Computed values

ordered Cu$_2$Mg$_{0.5}$Hg$_{0.5}$SnSe$_2$Te$_2$ in Amm2 | DFT-PBEsol | atomic volume 27 Å^3/atom
Y2AsSb in P3m1 | DFT-PBEsol | calculated band gap E$_g$ 0.0 eV
C10Br8N2 in P21/c | r2SCAN+D3(BJ) | min. optical phonon freq. at Γ (imag. as negative) 13.40 1/cm
Ca2AuO2Cl in R-3m, +2% biaxial strain in the (0001) plane, other dimensions held | DFT (LDA) (remark: doubtful) | m$_h$* (harmonic average over directions) 6.521 m0
Y$_2$FeAu in P4/mmm, (001)-plane biaxial strain: +1.5%, cell clamped out of plane | LDA+SOC | near-Fermi-level density of states (DOS, window half-width ≈ 0.2 eV) 1.087 states/eV per atom | maximum spin magnetic moment on a single atom 1.187 μB | maximum absolute site-resolved orbital moment m$_{orb}$ 0.057 μB
Co2GaGe in Fm-3m | PBEsol+DMFT | maximum PM-phase persistent d-shell moment 0.343 μB | max. d-shell μ$_{inst}$ 1.371 μB | quasiparticle mass renormalization 1.638
RuIrCo$_6$ in Pmm2 | PBEsol+DMFT | maximum PM-phase persistent d-shell moment 0.765 μB | max. d-shell μ$_{inst}$ 1.627 μB | quasiparticle mass renormalization 1.987
Pb2Y2ZnW2O12 in R-3, +0.5% biaxial strain in the (0001) plane | PBE0 | calculated band gap E$_g$ 4.5 eV
AgSnGe2Te4 in P2/m, +1.5% uniaxial strain along [010] | TM | calculated band gap E$_g$ 0.0 eV
Ba$_6$NiAu in P-31c, +1.5% [1-100]/[0001] shear strain | DFT-PBEsol | near-Fermi-level density of states (DOS, window half-width ≈ 0.4 eV) 0.920 states/eV per atom | energy difference ΔE with respect to the unstrained lattice 0.267 meV atom⁻¹ | shearing stress (τ) 0.122 GPa
TiPd$_7$ in P-6m2 | r2SCAN+rVV10 | near-Fermi-level density of states (DOS, window half-width ≈ 0.2 eV) 1.016 states/eV per atom
Zr$_2$B$_3$ in Cmcm, uniaxial [001] strain of -1% | hybrid DFT (HSE06) | calculated band gap E$_g$ 0.0 eV
In2GeS5 in P1 | PET-MAD-S 1.6 (machine-learned potential) | K$_0$ 20 GPa
Mg$_2$CuInS$_4$ in I-42m | MACE-MPA-0 (machine-learned potential) | formation energy -0.9 eV atom⁻¹
Zr2Au4Cd3 in C2/m | PET-MAD-S 1.6 (machine-learned potential) | formation energy -0.4 eV atom⁻¹
cubic Sr2MoCdO6 in #225 | DFT-PBEsol | atomic volume 14 Å^3/atom
Ti$_3$CoPt$_2$Si$_3$ in P3m1, -2% (0001) biaxial strain | PET-OMAD-S (machine-learned potential) | energy difference ΔE with respect to the unstrained lattice 6.967 meV atom⁻¹ | mean in-plane stress σ$_∥$ (positive = tensile) -3.776 GPa
MgZnLa2In2 in Cmcm | SCAN+rVV10 (remark: doubtful: it includes the strain energy of another functional's geometry) | E − E(Immm ordering) 16.62 meV atom⁻¹
NbTe$_3$ in Cmcm | rVV10 | K$_0$ 42 GPa
YTeF in P6$_3$/mmc, uniaxial [11-20] strain of +2.4% | SevenNet-0 (machine-learned potential) | atomic volume 25 Å^3/atom
Pt5InAl4 in P4/mmm | r2SCAN+rVV10 | near-Fermi-level density of states (DOS, window half-width ≈ 0.2 eV) 0.278 states/eV per atom
Sr3SiO in Pnma, +2.25% shear strain between [010] and [001] | DFT-PBEsol (remark: doubtful: the gap is so narrow that the bands may be inverted) | electron band mass 0.12 m0
BaBiO$_3$ (barium bismuthate) in Pm-3m, at p = 8 GPa | mBEEF | calculated band gap E$_g$ 0.0 eV
Sr$_2$Ni$_6$Sn in C2/m | PET-OMat-S (machine-learned potential) | atomic volume 17 Å^3/atom